{"formula": "otherwise clean germanium (001)-(2×1) surface", "case": "reaction AlCl2* → AlCl* + Cl* (decomposition of an adsorbed fragment; the group's Cl moves to a surface Ge atom that is bonded to its site, and its Al atom bonds to a surface Ge atom that is two bonds from its site) at neighbouring atoms of two dimers in one row (Ge-AlCl2 and Ge-Cl), slab model with a 2.56 nm² lateral cell", "xc": "r²SCAN+rVV10", "remark": "a state with two lone dangling bonds may have a lower, spin-polarized form; the surface rearranged as it relaxed", "length of the new Cl-Ge bond in the product [Å]": 2.19, "length of the new Al-Ge bond in the product [Å]": 2.48}